Computed values

| crystal | symmetry | case | method | remark | result |
|---|---|---|---|---|---|
| Zr$_{3}$N$_{2}$ | R$\bar{3}$m, No. 166 | - | SCAN+rVV10 | doubtful: the average over energy may be far from the value at the Fermi level itself, and can even change the other way | density of states within about 0.2 eV of the Fermi energy 0.439 states/eV per atom |
| Ti$_{4}$N$_{5}$ | I4/m, No. 87 | - | r2SCAN+SOC | - | density of states within about 0.2 eV of the Fermi energy 0.227 states/eV per atom |
| Tl$_{3}$BiTe$_{4}$ | I4/mmm, No. 139 | - | DFT (PBEsol) | - | density of states within about 0.2 eV of the Fermi energy 0.510 states/eV per atom; Hill shear modulus 12.14 GPa; Hill-averaged Young's modulus 33.11 GPa; C$_{11}$ 77.77 GPa; C$_{12}$ 31.07 GPa; C$_{13}$ 23.06 GPa |
| Nd$_{3}$InN | Pm$\bar{3}$m, No. 221 | - | r2SCAN meta-GGA | - | density of states within about 0.2 eV of the Fermi energy 3.578 states/eV per atom; spin polarization around the Fermi energy 78.13 %; largest on-site spin moment 3.284 μB |
| Ni$_{2}$B | I4/mcm, No. 140 | -2% biaxial strain in the (001) plane | rev-vdW-DF2 | - | density of states within about 0.2 eV of the Fermi energy 0.556 states/eV per atom |
| CaIrCoSi2 | I-4m2 | - | DFT (PBEsol) | - | density of states within about 0.2 eV of the Fermi energy 0.342 states/eV per atom; Hill shear modulus 88.51 GPa; Hill-averaged Young's modulus 218.9 GPa; C$_{11}$ 257.8 GPa; C$_{12}$ 101.6 GPa; C$_{13}$ 78.98 GPa |
| Hf$_{2}$Ta$_{3}$Rh | R$\bar{3}$m, No. 166 | - | DFT (PBEsol) | - | density of states within about 0.2 eV of the Fermi energy 0.480 states/eV per atom; Hill shear modulus 77.66 GPa; Hill-averaged Young's modulus 204.7 GPa; C$_{11}$ 282.3 GPa; C$_{12}$ 116.8 GPa; C$_{13}$ 149.0 GPa |
| VTaNb | P3m1, No. 156 | on the lattice of TiTaNb | PBEsol+SOC | - | density of states within about 0.2 eV of the Fermi energy 1.653 states/eV per atom; average v$_{F}$ 2.834 10⁵ m/s |
| CaScSe$_{2}$ | P4/mmm, No. 123 | - | r2SCAN meta-GGA | - | density of states within about 0.2 eV of the Fermi energy 0.427 states/eV per atom; average v$_{F}$ 5.515 10⁵ m/s; Drude ħω_p (rms average over x, y and z) 4.091 eV; unscreened plasma energy in the basal plane 4.143 eV; c-axis unscreened plasma energy 3.985 eV; bulk resistivity × MFP, directional mean 17.66 10⁻¹⁶ Ω m² |
| Cu$_{3}$Ga | Pm$\bar{3}$m, No. 221 | - | r2SCAN+D3(BJ) | - | density of states within about 0.2 eV of the Fermi energy 0.272 states/eV per atom; average v$_{F}$ 11.47 10⁵ m/s |
| Pt$_{6}$Al$_{2}$B | Fm$\bar{3}$m, No. 225 | on the lattice of Rh6Al2B | r2SCAN meta-GGA | - | density of states within about 0.2 eV of the Fermi energy 0.397 states/eV per atom |
| TiNb2Mo2N5 | P3m1 | - | r2SCAN meta-GGA | - | density of states within about 0.2 eV of the Fermi energy 0.343 states/eV per atom |
| Y$_{2}$PdAg | Fm$\bar{3}$m, No. 225 | - | BEEF-vdW | - | density of states within about 0.2 eV of the Fermi energy 0.761 states/eV per atom; average v$_{F}$ 4.977 10⁵ m/s |
| Ta$_{2}$Nb$_{7}$ | C2/m, No. 12 | -2% biaxial strain in the (100) plane | r2SCAN meta-GGA | - | density of states within about 0.2 eV of the Fermi energy 1.397 states/eV per atom; E$_{strained}$ − E$_{unstrained}$ 7.324 meV/atom; mean biaxial stress (tension positive) -3.024 GPa |
| MgScIrRh | F$\bar{4}$3m, No. 216 | - | revTPSS | - | density of states within about 0.2 eV of the Fermi energy 0.417 states/eV per atom; average v$_{F}$ 7.561 10⁵ m/s |
| SnSTe | P$\bar{3}$m1, No. 164 | - | optB88-vdW | - | density of states within about 0.2 eV of the Fermi energy 0.372 states/eV per atom |
| IrAl$_{7}$ | Pmmm, No. 47 | - | DFT (PBEsol) | - | density of states within about 0.2 eV of the Fermi energy 0.300 states/eV per atom; Hill shear modulus 63.16 GPa; Hill-averaged Young's modulus 160.2 GPa; Poisson's ratio ν$_{H}$ in the Hill approximation 0.268; speed of sound (longitudinal, polycrystalline) 6.191 km/s; polycrystalline transverse sound velocity 3.486 km/s |
| SrPdAuAg | I$\bar{4}$m2, No. 119 | on the lattice of CaPdAuAg | WC | - | density of states within about 0.2 eV of the Fermi energy 0.241 states/eV per atom; average v$_{F}$ 8.567 10⁵ m/s |
| Mg$_{4}$PdAg | P4/mmm, No. 123 | - | HSE06 hybrid DFT | - | density of states within about 0.2 eV of the Fermi energy 0.307 states/eV per atom |
| CsCl-type RhIn | Pm-3m | +1.6% biaxial strain in the (110) plane, other dimensions held | DFT-LDA | - | density of states within about 0.2 eV of the Fermi energy 0.621 states/eV per atom; average v$_{F}$ 3.975 10⁵ m/s; E$_{strained}$ − E$_{unstrained}$ 9.841 meV/atom; mean biaxial stress (tension positive) 6.029 GPa |
| NbMoSi$_{2}$ | Imm2, No. 44 | - | AM05 | - | density of states within about 0.2 eV of the Fermi energy 0.586 states/eV per atom; average v$_{F}$ 3.250 10⁵ m/s |
| Ru$_{2}$N | P6$_{3}$/mmc, No. 194 | - | DFT (PBEsol) | - | density of states within about 0.2 eV of the Fermi energy 0.892 states/eV per atom |
| In3O4I | P4/mmm | on the lattice of Bi3O4I | DFT (PBEsol) | - | density of states within about 0.2 eV of the Fermi energy 0.117 states/eV per atom |
| Ta$_{2}$ZrSi$_{2}$C$_{5}$ | P3m1, No. 156 | on the lattice of Ta2TiSi2C5 | DFT-LDA | - | density of states within about 0.2 eV of the Fermi energy 0.347 states/eV per atom |